At the r2SCAN level, Mo2Fe3Co (space group P6_3/mmc, #194) shows an electric field gradient Vzz at Co of -5.16 ×10²¹ V/m², a Co quadrupolar asymmetry parameter ηQ of 0.00, a modulus of the cobalt nuclear quadrupole coupling e²Qq/h of 52.4 MHz and a highest Co NQR frequency of 11.2 MHz.

At the r2SCAN level, ZrCu5 (space group P6/mmm, #191) shows an electric field gradient Vzz at Zr of 5.97 ×10²¹ V/m², a Zr quadrupolar asymmetry parameter ηQ of 0.00, a modulus of the zirconium nuclear quadrupole coupling e²Qq/h of 25.4 MHz and a highest Zr NQR frequency of 7.62 MHz.